DFT results

Al adatom on bare RuO₂(110) / rev-vdW-DF2 (remark: the same calculation in r2SCAN+rVV10 missed its lab check on barriers) / surface migration energy by the hopping mechanism, easiest direction: 0.514 eV / surface migration energy by the hopping mechanism, second easiest direction: 1.387 eV